Ga on Si's site near the interface of pseudomorphic Si0.75Ge0.25 on Si(001), 2.0 Å into the Si from interface 1, at a site bonded to 4 Si
functional: HSE
remark: one site in one model; shallow levels aren't counted
charge state stable throughout the band gap of Si0.75Ge0.25: -1 e